We ran a collision-limit estimate on r²SCAN-D4//PBE0-D3(BJ) on the gas-phase reaction [Ag(NEt2)]2 → 2 Ag(NEt2) (remark: not checked against measurements) and found that its log10(k∞,max/s⁻¹) at 200 °C is -1.0, its log10(k∞,max/s⁻¹) at 300 °C is 2.7 and its log10(k∞,max/s⁻¹) at 400 °C is 5.4. When the Cu_Fe defect in bcc Fe (#229) is calculated with PBEsol (remark: the same calculation in RPBE missed its lab check), the relaxation volume is 0.5 Å3, the strain derivative of the formation energy under tensile biaxial strain in the (110) plane is -8 meV/% and the ∂E_form/∂ε for [100] uniaxial loading with free lateral relaxation, tensile strain positive is -2 meV/%. When Li-P co-doped wurtzite AlN with 12.5% Li and 12.5% P on the cation sites (stress-free, one quasi-random Al36Li6P6N48 cell) is calculated with HSE06, the c-axis longitudinal speed of sound under open-circuit conditions is 9.52 km s⁻¹. We ran r2SCAN on substitutional Sn on Mo sites at the (112)[1-10] symmetric tilt grain boundary of C11b-MoSi2 (most stable site, one solute atom per 0.82 nm²) and found that its shortest Sn-Si distance from the solute is 2.68 Å, its shortest Sn-Mo distance from the solute is 3.38 Å and its Voronoi volume of the Sn solute is 18.1 Å3. When the gas-phase reaction Al(dmap)Cl2 → Al(CH3N(CH2)CH3)Cl2 + CH3CHO (dmap: 1-dimethylamino-2-propoxide) is calculated with ωB97M-V//PBE0-D3(BJ) (remark: not checked against measurements), the Δ_rH(298 K) is 272.4 kJ mol⁻¹. When the gas-phase dissociation GaCl3(OMe2) → GaCl3 + Me2O is calculated with PBE0-D3(BJ)//ωB97X-D3(BJ) (remark: not checked against measurements), the energy required to break the bond at T = 0 K is 0.99 eV. When a free-standing (111) film of 5 cation layers cut from monoclinic (P21/c) Hf0.5Zr0.5O2 (Hf and Zr in alternate planes, with 3 HCl taken up on each face per 49 Å² cell) is calculated with r²SCAN+rVV10 (remark: the same calculation in HSE06 missed its lab check; sensitive to the arrangement of H; the k-mesh can miss a band edge), the IP (bulk VBM, higher-vacuum-level side) is 9.09 eV and the ionisation energy I from bulk E_v at the face with lower E_vac is 8.24 eV. We ran rev-vdW-DF2 on RuO(PhEt) adsorbed on Ru(0001) (PhEt: ethylbenzene) and found that its Bader net charge Q_ads is -0.37 e, its adsorbate-induced work function change, one adsorbate per 1.59 nm² is -1.02 eV and its top harmonic vibrational frequency of the adsorbed species is 3105 cm-1. We ran transition-state theory on r²SCAN+rVV10 on the reaction O-H* + MoO2Br2 → O-MoO2Br* + HBr on amorphous Al2O3 with 7.2 OH per nm² (1.11 nm² cell, gas at 10 Pa) (remark: this method missed its lab check on sticking probabilities; one patch of a glass that a learned potential made; other bonds change too; the slab has a lower form) and found that its log10(k_rev/s⁻¹) at 250 °C is 8.7 and its log10 of the reaction probability per surface collision at 250 °C is 0.0. We ran rev-vdW-DF2 on an adlayer of CHC on Al/Ir-terminated IrAl(110) (1.02 nm² cell) and found that its WF at 1.0 per nm² is 4.89 eV, its q_Bader per adsorbate (average, 1.0 nm⁻²) is -1.10 e, its WF at 2.0 per nm² is 4.64 eV, its q_Bader per adsorbate (average, 2.0 nm⁻²) is -1.11 e, its WF at 2.9 per nm² is 4.38 eV and its q_Bader per adsorbate (average, 2.9 nm⁻²) is -1.02 e. We ran HSE06 (partly with r²SCAN force constants) + T-matrix and Boltzmann transport on the Nb_Zn defect in zincite (OZn) (charge +3, no free-carrier scattering, 1e20 defects/cm³) (remark: the same calculation in r2SCAN missed its lab check on dopants that give free carriers; the defect's scattering is probably a little low; the change in the bonds probably reaches beyond the atoms calculated) and found that its average inverse relaxation time for phonon-defect scattering at 1.5 THz is 9.9 ns⁻¹, its average inverse relaxation time for phonon-defect scattering at 2 THz is 43 ns⁻¹, its average inverse relaxation time for phonon-defect scattering at 3 THz is 120 ns⁻¹ and its average inverse relaxation time for phonon-defect scattering at 4 THz is 110 ns⁻¹. When hexafluoroacetylacetone (enol) adsorbed on hydroxylated hexagonal La2O3(0001), with 10.0 OH per nm² (coverage 0.83 per nm², intact) is calculated with ωB97M-V//r²SCAN+rVV10 (remark: not checked against measurements; one of several forms of this termination; the surface is metastable, as it has a lower form; a bond of the surface opens), the adsorbate binding energy E_b (more negative = stronger binding) is -2.05 eV.